formula  symmetry  case  method  mean Fermi velocity v_F [×10⁵ m/s]
Ti2AlN  P63/mmc  structure optimized with r2SCAN  r²SCAN  4.33
La2RhIn8  P4/mmm  structure optimized with r2SCAN  r2SCAN + spin-orbit coupling  7.34
Zr2InC MAX phase  -  structure optimized with r2SCAN  r2SCAN + spin-orbit coupling  6.48
alpha-MgPd3  -  structure optimized with r2SCAN  HSE  6.74